Q: What does DFT-PBEsol give for Li₂NbSbO₆ in #148 (remark: without LO-TO splitting)?
A: The ω_max(Γ) is 823 1/cm.

Q: What does PET-MAD-S 1.6 (machine-learned potential) give for TiNb₃C₂N₂ in #139 (remark: without LO-TO splitting)?
A: The ω_max(Γ) is 577 1/cm.

Task: estimate the PET-MAD-S 1.6 (machine-learned potential) result for CdZn2S2Se in C222 (+1.5% biaxial strain in the (001) plane, other dimensions held) (remark: without LO-TO splitting).
Answer: ω_max(Γ) 306 1/cm

Q: What does DFT-r2SCAN give for V₃Cu₂ in #139 (remark: without LO-TO splitting)?
A: The ω_max(Γ) is 316 1/cm.

Q: What does DFT-PBEsol give for Cd3Be2S4Te in R3m (remark: without LO-TO splitting)?
A: The ω_max(Γ) is 612 1/cm.

Task: estimate the DFT-r2SCAN result for Cd₂HgS₂Te in #44 (+1.5% biaxial strain in the (010) plane) (remark: without LO-TO splitting).
Answer: ω_max(Γ) 264 1/cm

Q: What does HSEsol+SOC give for Ti₂WNi in #225 (remark: without LO-TO splitting)?
A: The ω_max(Γ) is 290 1/cm.

Q: What does DFT-HSE06 give for W2NiAl3 in R-3m (-1.5% uniaxial strain along [0001]) (remark: without LO-TO splitting)?
A: The ω_max(Γ) is 596 1/cm.

Q: What does DFT-PBEsol give for V₂Pd in #129 (remark: without LO-TO splitting)?
A: The ω_max(Γ) is 329 1/cm.

Q: What does DFT-PBEsol give for CsYTe2 in P63/mmc (remark: without LO-TO splitting)?
A: The ω_max(Γ) is 188 1/cm.

Q: What does DFT-PBEsol give for GeSi₆C in #156 (remark: without LO-TO splitting)?
A: The ω_max(Γ) is 630 1/cm.

Task: estimate the DFT-r2SCAN result for AgCuF6 in R-3 (+2.4% biaxial strain in the (11-20) plane) (remark: without LO-TO splitting).
Answer: ω_max(Γ) 510 1/cm